Calculated properties

compound	method	result
reaction Mo(N(CH3)2)2* + O* → Mo(CH3NCH2)(N(CH3)2)* + OH* on Mo(110)	rev-vdW-DF2	C–H distance in the transition state, breaking bond 1.51 Å; H-O separation at the saddle point for the nascent bond 1.20 Å; magnitude of the imaginary vibrational wavenumber at the saddle point, slab kept rigid 1271 cm^-1; net Bader charge of the adsorbate at the transition state -1.56 e; ZPVE correction to the forward barrier height -0.16 eV
(CH₃)₃CNH₂* → CH₃C(CH₂)(CH₃)NH₂* + H* on Ru(0001)	rev-vdW-DF2	C–H distance in the transition state, breaking bond 1.55 Å; magnitude of the imaginary vibrational wavenumber at the saddle point, slab kept rigid 984 cm^-1; net Bader charge of the adsorbate at the transition state -0.04 e; ZPVE correction to the forward barrier height -0.16 eV
reaction CH₃CH₂C(O)CHCCHC* + O* → CH₃CH₂C(O)CHCCC* + OH* on the Ir(211) surface	rev-vdW-DF2	C–H distance in the transition state, breaking bond 1.53 Å; H-O separation at the saddle point for the nascent bond 1.22 Å; magnitude of the imaginary vibrational wavenumber at the saddle point, slab kept rigid 1697 cm^-1; net Bader charge of the adsorbate at the transition state -1.31 e; ZPVE correction to the forward barrier height -0.19 eV
CH₃CH(CH₂)OH* → CH₃CH(CH)OH* + H* on Rh(111)	rev-vdW-DF2	C–H distance in the transition state, breaking bond 1.57 Å; magnitude of the imaginary vibrational wavenumber at the saddle point, slab kept rigid 759 cm^-1; net Bader charge of the adsorbate at the transition state -0.14 e; ZPVE correction to the forward barrier height -0.14 eV